At the a learned potential, on a structure that the potential relaxed and DFT didn't level, FeBe2B2 (C2/m) shows a MLIP-relaxed volume (no DFT relaxation) of 8.13 Å^3/atom, a MLIP formation energy (MLIP-relaxed structure, no DFT relaxation) of 0.014 eV/atom and a ΔE_MLIP vs. competing phases (MLIP-relaxed, not DFT-relaxed) of 208 meV per atom. According to a learned potential, on a structure that the potential relaxed and DFT didn't, orthorhombic La2YInTe6 (Cmc2_1, #36) has a MLIP-relaxed volume (no DFT relaxation) of 34.64 Å^3/atom, a MLIP formation energy (MLIP-relaxed structure, no DFT relaxation) of -1.399 eV/atom and a ΔE_MLIP vs. competing phases (MLIP-relaxed, not DFT-relaxed) of 49 meV per atom. At the a learned potential, on a structure that the potential relaxed and DFT didn't level, orthorhombic MnCoGe2 (Pnma, #62) shows a MLIP-relaxed volume (no DFT relaxation) of 14.49 Å^3/atom, a MLIP formation energy (MLIP-relaxed structure, no DFT relaxation) of -0.037 eV/atom and a ΔE_MLIP vs. competing phases (MLIP-relaxed, not DFT-relaxed) of 168 meV per atom. According to a learned potential, on a structure that the potential relaxed and DFT didn't, VRhB3 (Cmcm) has a MLIP-relaxed volume (no DFT relaxation) of 8.57 Å^3/atom, a MLIP formation energy (MLIP-relaxed structure, no DFT relaxation) of -0.550 eV/atom and a ΔE_MLIP vs. competing phases (MLIP-relaxed, not DFT-relaxed) of 39 meV per atom. According to a learned potential, on a structure that the potential relaxed and DFT didn't, W3IrB6 (Pmc21) has a MLIP-relaxed volume (no DFT relaxation) of 9.99 Å^3/atom, a MLIP formation energy (MLIP-relaxed structure, no DFT relaxation) of -0.209 eV/atom and a ΔE_MLIP vs. competing phases (MLIP-relaxed, not DFT-relaxed) of 117 meV per atom. At the a learned potential, on a structure that the potential relaxed and DFT didn't level, tetragonal Zn4SbAsI2 (I-42m, #121) shows a MLIP-relaxed volume (no DFT relaxation) of 28.53 Å^3/atom, a MLIP formation energy (MLIP-relaxed structure, no DFT relaxation) of -0.346 eV/atom and a ΔE_MLIP vs. competing phases (MLIP-relaxed, not DFT-relaxed) of 33 meV per atom. According to a learned potential, on a structure that the potential relaxed and DFT didn't, monoclinic NaBi3S5 (C2/c, #15) has a MLIP-relaxed volume (no DFT relaxation) of 25.75 Å^3/atom, a MLIP formation energy (MLIP-relaxed structure, no DFT relaxation) of -0.480 eV/atom and a ΔE_MLIP vs. competing phases (MLIP-relaxed, not DFT-relaxed) of 37 meV per atom. According to a learned potential, on a structure that the potential relaxed and DFT didn't, orthorhombic KBiTi2O6 (Pmma, #51) has a MLIP-relaxed volume (no DFT relaxation) of 11.86 Å^3/atom, a MLIP formation energy (MLIP-relaxed structure, no DFT relaxation) of -2.582 eV/atom and a ΔE_MLIP vs. competing phases (MLIP-relaxed, not DFT-relaxed) of 51 meV per atom. According to a learned potential, on a structure that the potential relaxed and DFT didn't, tetragonal Ba2BiH2 (I4/mmm, #139) has a MLIP-relaxed volume (no DFT relaxation) of 27.30 Å^3/atom, a MLIP formation energy (MLIP-relaxed structure, no DFT relaxation) of -0.788 eV/atom and a ΔE_MLIP vs. competing phases (MLIP-relaxed, not DFT-relaxed) of 6 meV per atom. According to a learned potential, on a structure that the potential relaxed and DFT didn't, hexagonal GaAlO3 (P6_3/mmc, #194) has a MLIP-relaxed volume (no DFT relaxation) of 9.39 Å^3/atom, a MLIP formation energy (MLIP-relaxed structure, no DFT relaxation) of -2.832 eV/atom and a ΔE_MLIP vs. competing phases (MLIP-relaxed, not DFT-relaxed) of 53 meV per atom. At the a learned potential, on a structure that the potential relaxed and DFT didn't level, In4O3 (R-3m) shows a MLIP-relaxed volume (no DFT relaxation) of 17.30 Å^3/atom, a MLIP formation energy (MLIP-relaxed structure, no DFT relaxation) of -1.170 eV/atom and a ΔE_MLIP vs. competing phases (MLIP-relaxed, not DFT-relaxed) of 200 meV per atom. At the a learned potential, on a structure that the potential relaxed and DFT didn't level, Nb2MoIn8 (I4/mmm) shows a MLIP-relaxed volume (no DFT relaxation) of 22.90 Å^3/atom, a MLIP formation energy (MLIP-relaxed structure, no DFT relaxation) of 0.018 eV/atom and a ΔE_MLIP vs. competing phases (MLIP-relaxed, not DFT-relaxed) of 99 meV per atom. At the a learned potential, on a structure that the potential relaxed and DFT didn't level, AgSi2As3 (Cc) shows a MLIP-relaxed volume (no DFT relaxation) of 21.79 Å^3/atom, a MLIP formation energy (MLIP-relaxed structure, no DFT relaxation) of 0.012 eV/atom and a ΔE_MLIP vs. competing phases (MLIP-relaxed, not DFT-relaxed) of 90 meV per atom. According to a learned potential, on a structure that the potential relaxed and DFT didn't, hexagonal PdCuGe (P-62m, #189) has a MLIP-relaxed volume (no DFT relaxation) of 13.66 Å^3/atom, a MLIP formation energy (MLIP-relaxed structure, no DFT relaxation) of -0.292 eV/atom and a ΔE_MLIP vs. competing phases (MLIP-relaxed, not DFT-relaxed) of 43 meV per atom. At the a learned potential, on a structure that the potential relaxed and DFT didn't level, cubic Ba3ZrOH8 (Pm-3m, #221) shows a MLIP-relaxed volume (no DFT relaxation) of 14.61 Å^3/atom, a MLIP formation energy (MLIP-relaxed structure, no DFT relaxation) of -0.756 eV/atom and a ΔE_MLIP vs. competing phases (MLIP-relaxed, not DFT-relaxed) of 223 meV per atom. According to a learned potential, on a structure that the potential relaxed and DFT didn't, orthorhombic Sc4Ta (Cmcm, #63) has a MLIP-relaxed volume (no DFT relaxation) of 22.63 Å^3/atom, a MLIP formation energy (MLIP-relaxed structure, no DFT relaxation) of 0.074 eV/atom and a ΔE_MLIP vs. competing phases (MLIP-relaxed, not DFT-relaxed) of 74 meV per atom.